Calculated properties

| Compound | Case | Theory | Remark | Longitudinal surface stress along the 5.09 Å edge of the surface cell (negative if compressive) [N/m] | τ_⊥ (surface stress normal to the 5.09 Å cell edge, tension positive) [N/m] | Absolute in-plane shear surface stress parallel to the 5.09 Å cell edge [N/m] |
|---|---|---|---|---|---|---|
| substrate-free HfO2 film 6 cation layers thick, cut parallel to the (010) plane of the monoclinic P21/c crystal | double-sided H2O adsorption, 4 per side per 26 Å² cell | r2SCAN+rVV10 | not checked against measurements | -0.65 | -1.37 | 0.46 |